{"formula": "Mn3Co5Pd2", "sg": "P3m1", "xc": "PBEsol", "cell volume per atom [Å³/atom]": 11.2}
{"formula": "InAl3S4", "sg": "P63mc, hexagonal", "xc": "MACE-MPA-0+D3(BJ) (machine-learned potential)", "wavenumber of the lowest-lying optical phonon at the Brillouin zone centre (negative if imaginary) [cm-1]": 14.39}
{"formula": "Sn2Se3", "sg": "R-3m", "xc": "rVV10", "D_calc [g cm⁻³]": 5.636, "mean distance to the closest neighbouring atom [Å]": 2.789, "lattice parameter a [Å]": 4.004, "c-axis lattice parameter [Å]": 60.39, "d_avg (Se site to first-shell neighbours) [Å]": 2.984}
{"formula": "CoPd5Si3", "sg": "I-4m2, tetragonal", "xc": "PBEsol", "cell volume per atom [Å³/atom]": 14.5}
{"formula": "Au7Al", "sg": "Fm-3m, cubic", "xc": "PBEsol", "bulk modulus [GPa]": 168}
{"formula": "Au2Cu", "sg": "Cmcm, orthorhombic", "case": "(001) biaxial strain, ε_∥ = +2%, ε_⊥ = 0", "xc": "WC", "DOS within ~0.2 eV of E_F [states/eV per atom]": 0.282}
{"formula": "LuTiNO2", "sg": "Imma, orthorhombic", "xc": "PBEsol", "directionally averaged hole effective mass (harmonic mean) [m_0]": 0.240, "median optical transition energy [eV]": 3.839}
{"formula": "AgCu4NiAl2", "sg": "Pm", "xc": "SCAN", "calculated band-gap energy [eV]": 0.00}
{"formula": "Cu9In2Ge", "sg": "I4/mmm, tetragonal", "case": "ordered I4/mmm structure with 67% unlike-atom pairs", "xc": "r²SCAN", "remark": "doubtful", "DOS within ~0.4 eV of E_F [states/eV per atom]": 0.267, "total energy with respect to the P4/mmm-ordered phase [meV atom⁻¹]": 11.19}
{"formula": "V3WSi2C6", "sg": "P3m1, trigonal", "case": "ordered P3m1 structure with 17% unlike-atom pairs", "xc": "MACE-MPA-0 (machine-learned potential)", "E_rel (reference: P3m1 ordering, 0% unlike pairs) [meV atom⁻¹]": -28.74}
{"formula": "KSbN2", "sg": "Fd-3m, cubic", "xc": "PET-OMAD-S (machine-learned potential)", "bulk modulus [GPa]": 74}
{"formula": "MgBi2O6", "sg": "P-31m", "xc": "RPA@r²SCAN", "enthalpy of formation [eV/atom]": -1.29}
{"formula": "RuAl3", "sg": "P63/mmc", "xc": "r²SCAN", "DOS within ~0.2 eV of E_F [states/eV per atom]": 0.252}
{"formula": "Ag2Cu4Pt", "sg": "Imm2, orthorhombic", "xc": "r²SCAN", "DOS within ~0.2 eV of E_F [states/eV per atom]": 0.312}
{"formula": "Ce2GeBr2", "sg": "P-3m1, trigonal", "xc": "rev-vdW-DF2+SOC", "DOS within ~0.2 eV of E_F [states/eV per atom]": 3.019, "maximum site-projected spin moment [μ_B]": 0.775, "max. abs. orbital moment on a single atom [μ_B]": 0.663}
{"formula": "CaLaAgSe3", "sg": "P21/m, monoclinic", "xc": "r²SCAN", "D_calc [g cm⁻³]": 5.338, "mean distance to the closest neighbouring atom [Å]": 2.849, "lattice parameter a [Å]": 8.565, "lattice parameter b [Å]": 4.188, "c-axis lattice parameter [Å]": 9.266, "β (conventional cell) [degrees]": 101.3}